First-principles data

compound & symmetry & functional & diffusion Monte Carlo correction to the cohesive energy [eV atom⁻¹] \\
\hline
BeCaPH & No. 156 & diffusion Monte Carlo on cohesion (with LDA's fixed nodes, against r2SCAN) & -0.19 \\